Simulation summary

Task: estimate the HSE06 on r2SCAN geometries result for a Ga atom (with a share of the trapped electrons; neighbours O at 1.84, 1.87 and 1.99 Å; nearest metal Ga at 2.57 Å; 1.45 Å from the defect) at an O vacancy (charge 0; the missing O was bonded to 2 Ga and 1 Zn; nearest metals Ga at 1.4 Å, Ga at 1.6 Å, Zn at 2.2 Å, Ga at 3.3 Å and In at 3.3 Å) in amorphous InGaZnO4 of low density (5.24 g/cm³) (remark: such values missed their lab check; a learned potential made the glass).
Answer: quadrupole coupling C_Q of ⁷¹Ga 21.6 MHz and field-gradient asymmetry η 0.47